Simulation summary

* CrVB₄ (space group #71): optB86b-vdW theoretical band gap 0.0 eV
* 2H-SnS₂: r²SCAN theoretical band gap 1.5 eV; vs measured: band gap 2.1 eV (berndtite)